Within vdW-DF2, tetragonal Y2Pt3PdGa4 (P-4m2) is found to have a density of states within about 0.4 eV of the Fermi level of 0.567 states/eV per atom.

Within DFT (PBEsol), a substitutional W impurity at the Nb site (site 2 of 3) in orthorhombic Nb5SnGe2 (Fmmm) (site fraction 1/20) is found to have a density of states within about 0.4 eV of the Fermi level of 0.489 states/eV per atom.